With r2SCAN-D4/SMD//B3LYP-D4, we obtain for the aqueous reaction Si(OH)2(OSiH3)(CH2CH2CH2NH2) + H3PO4 → Si(OH)2(OP(O)(OH)2)(CH2CH2CH2NH2) + SiH3(OH) (non-ionized species at 1 mol·L⁻¹ in pure water, solvent not modeled explicitly) (remark: checked against only a few measurements) a Gibbs energy of reaction at 25 °C of -44.9 kJ/mol.
With r2SCAN-D4/SMD//B3LYP-D4, we obtain for the aqueous reaction SiF3(SiH2F) + H2O2 → SiF3(OSiH2F) + H2O (undissociated molecules at 1 mol/L in pure water, no explicit solvent) (remark: checked against only a few measurements) a Gibbs energy of reaction at 25 °C of -569.2 kJ/mol.
Calculations on the aqueous-phase reaction of Al(OH)2(NHAlCl2(H2O))(H2O) with H2O to give Al(OH)2(NH2)(H2O) and AlCl2(OH)(H2O) (non-ionized species at 1 mol·L⁻¹ in pure water, solvent not modeled explicitly) with ωB97M-V/C-PCM//B3LYP-D4 (remark: checked against only a few measurements) yield a Gibbs energy of reaction at 25 °C of -21.4 kJ/mol.
With r2SCAN-D4/SMD//B3LYP-D4, we obtain for the process H2O + Zn(OH)(TeH)(H2O)2 → Zn(OH)2(H2O)2 + TeH2 in the aqueous phase (non-ionized species at 1 mol·L⁻¹ in pure water, solvent not modeled explicitly) (remark: checked against only a few measurements) a Gibbs energy of reaction at 25 °C of 69.7 kJ/mol.
Calculations on the transformation of Si(NH2)3(NHSiF3) plus H3PO4 into Si(NH2)4 plus SiF3(OP(O)(OH)2) under aqueous conditions (non-ionized species at 1 mol·L⁻¹ in pure water, solvent not modeled explicitly) with ωB97M-V/C-PCM//B3LYP-D4 (remark: checked against only a few measurements) yield a Gibbs energy of reaction at 25 °C of -0.1 kJ/mol.
Calculations on the aqueous reaction H2O + Si(OH)(GeH3)2(SiH3) → Si(OH)2(GeH3)(SiH3) + GeH4 (undissociated molecules at 1 mol/L in pure water, no explicit solvent) with r2SCAN-D4/SMD//B3LYP-D4 (remark: checked against only a few measurements) yield a Gibbs energy of reaction at 25 °C of -79.9 kJ/mol.
Calculations on the process SiF3(SiH3) + HOCl → HCl + SiF3(OSiH3) in the aqueous phase (non-ionized species at 1 mol·L⁻¹ in pure water, solvent not modeled explicitly) with DLPNO-CCSD(T)/CBS//B3LYP-D4 plus ωB97M-V/SMD solvation (remark: checked against only a few measurements) yield a Gibbs energy of reaction at 25 °C of -457.4 kJ/mol.
With ωB97M-V/C-PCM//B3LYP-D4, we obtain for the process HCl + Sn(OH)(OSnOH) → SnCl(OH) + Sn(OH)2 in the aqueous phase (non-ionized species at 1 mol·L⁻¹ in pure water, solvent not modeled explicitly) (remark: checked against only a few measurements) a Gibbs energy of reaction at 25 °C of -63.7 kJ/mol.